Computed values

2H-CuFeO2 (space group P63/mmc) was studied in r²SCAN+U and HSE06, where its static dielectric constant κ equals 13.6.
C2H4Cl2Pt (space group P-1, no. 2) was studied in r²SCAN and r²SCAN+rVV10, where its static dielectric constant κ equals 3.8.
Within r²SCAN and r²SCAN+rVV10, monoclinic InSe is found to have a static dielectric constant κ of 16.0. Experimentally, InSe (phase not stated) has a static permittivity of 10.6.
Cs2GeCl6 (space group Fm-3m, no. 225) was studied in r²SCAN and r²SCAN+rVV10, where its static dielectric constant κ equals 5.0.
Within r²SCAN+U and HSE06, PrCu3Fe4O12 (space group Im-3) is found to have a static dielectric constant κ of 20.7.
Sr2CrSbO6 (space group C2/m) was studied in r²SCAN+U and HSE06, where its static dielectric constant κ equals 15.8.
Within r2SCAN meta-GGA, SmPO4 (space group P6422) is found to have a static dielectric constant κ of 8.0. Experiment gives SmPO4 (P21/c) a static permittivity of 11.1 (ceramic, microwave frequency).
CaZrAs2O8 (space group I-4m2, no. 119) was studied in r2SCAN meta-GGA, where its static dielectric constant κ equals 11.5.
MgHg2Cd2Se5 (space group I-4m2) was studied in r²SCAN and r²SCAN+rVV10, where its static dielectric constant κ equals 13.7.
Within r²SCAN and r²SCAN+rVV10, Au2BaSiSeS3 (space group P1, no. 1) is found to have a static dielectric constant κ of 11.8.
Within r²SCAN and HSE06, Cu(HSeO3)2 (space group P21/c) is found to have a static dielectric constant κ of 5.6.
Within r²SCAN and r²SCAN+rVV10, galena (PbS) (space group Fm-3m) is found to have a static dielectric constant κ of 194.0. In the lab, PbS (Fm-3m) shows a static permittivity of 172 (300 K, low frequency).
maricite-type FeNaPO4 was studied in r²SCAN+U and HSE06, where its static dielectric constant κ equals 10.5.
Within r²SCAN and r²SCAN+rVV10, InIrSe3 (space group R-3) is found to have a static dielectric constant κ of 22.1.
CaZnO2 (space group Pna21) was studied in r2SCAN meta-GGA, where its static dielectric constant κ equals 8.8.
Within r²SCAN and r²SCAN+rVV10, InGaSeS (space group P-3m1) is found to have a static dielectric constant κ of 8.8.